Calculations on olivine-type GdNaGeO4 with r²SCAN shifted to the HSE06 gap yield a refractive index at long wavelengths of 1.74, an electronic permittivity of 3.05, a refractive index at 589 nm of 1.77, a birefringence at long wavelengths of 0.029, a birefringence at 589 nm of 0.031 and a Abbe number of 48.

With r2SCAN, we obtain for Sc3AsTe (P21/m) a plasma frequency of 1.85 eV, a rms Fermi velocity of 2.36 ×10⁵ m/s, a resistivity times mean free path of 35.4 ×10⁻¹⁶ Ω m², a lowest plasma frequency of 1.57 eV, a highest plasma frequency of 2.18 eV and a resistivity times mean free path along best axis of 24.8 ×10⁻¹⁶ Ω m².